DFT results

Crystal & Space group & System & Functional & Displacement of Cl off the lattice site [Å] \\
\hline
hexagonal Ru & P63/mmc & interstitial carbon paired with off-centre substitutional chlorine on the ruthenium site, 96-site supercell, C–Cl distance 4.78 Å, no shared host neighbors, C coordinated by 6 Ru and Cl by 3 Ru & DFT-r2SCAN & 0.54 \\